We ran r2SCAN on P on In's site next to P on In's site in zinc-blende InP [F-43m] (charge +2, Cs symmetry, local vibrational mode: the 12th highest of 12 found about its light atoms, in a phonon gap) (remark: the defect has a further local mode, which wasn't calculated; further local modes may be missing; may depend on the cell's size and k-points) and found that its kinetic-energy weight of the mode on the defect P more distant from its closest P is 0.25, its fraction of the mode's kinetic energy on one P atom 2.29 Å from the defect P (larger fraction of 2 such atoms) is 0.14, its mode localisation by kinetic energy fraction on the more weakly participating of 2 P neighbours 2.29 Å from the defect's P is 0.13, its kinetic energy distribution (KED) fraction for one indium atom in the vicinity of the defect is 0.08 and its angle of the motion from a ⟨110⟩ direction for the defect's P with the longer distance to its nearest P is 1 deg.
When the hafnium–oxygen complex (Hf(In)–O(i)) in bixbyite indium sesquioxide (charge -1, C1 symmetry, local vibrational mode: the 3rd highest of 5, mostly of atoms other than the defect's O) is calculated with r2SCAN (remark: may lie within the host's longitudinal optical band), the modal KE fraction (O neighbor, 2.46 Å from defect O) is 0.33, the modal KE fraction (O neighbor, 2.55 Å from defect O) is 0.22, the kinetic energy distribution (KED) fraction for the O atom in the defect is 0.09, the kinetic energy distribution (KED) fraction for one oxygen atom in the vicinity of the defect is 0.06, the modal KE fraction (O neighbor, 2.58 Å from defect O) is 0.04 and the modal KE fraction (O neighbor, 2.66 Å from defect O) is 0.02.
When the magnesium–carbon complex (Mg(Si)–C(i)) in 4H-carborundum [P63mc] (4H polytype, charge +1, Cs symmetry, local vibrational mode: the highest of 8, shared by the defect's Mg and C) is calculated with r2SCAN, the kinetic energy distribution (KED) fraction for the C atom in the defect is 0.45, the modal kinetic energy fraction (one C at 1.52 Å from the defect C) is 0.26, the fraction of the mode's kinetic energy on a C atom 1.89 Å from the defect's Mg atom is 0.10, the kinetic energy distribution (KED) fraction for the Mg atom in the defect is 0.10 and the tilt of the defect C atom's oscillation direction away from the c-axis is 1 deg.
When the sulfur–vacancy complex (S(N)–V(Ga)) in gallium(III) nitride (charge -1, C1 but nearly Cs symmetry, local vibrational mode: the 4th highest of 4, in a phonon gap) is calculated with r2SCAN, the kinetic energy distribution (KED) fraction for the S atom in the defect is 0.37, the kinetic energy fraction of the mode localized on the larger contributor of the 2 Ga neighbors at 2.26 Å from the defect S is 0.21, the fraction of the mode's kinetic energy on a Ga atom 2.26 Å from the defect's S atom (smaller fraction of 2 such atoms) is 0.09, the fraction of the mode's kinetic energy on a Ga atom 2.24 Å from the defect's S atom is 0.06 and the tilt of the defect S atom's oscillation direction away from the c-axis is 79 deg.